HISS gives an As vacancy near the interface of Al2O3 on As-terminated In0.5Ga0.5As(001) (1.1 Å into the In0.5Ga0.5As from interface 1, the upper As-terminated (001) face of In0.5Ga0.5As against Al2O3, at a site bonded to 1 Al + 1 Ga + 1 In, Fermi level at the VBM of In0.5Ga0.5As, against grey As) (remark: one site in one model; not checked against measurements) a formation energy (charge -1) of 3.19 eV.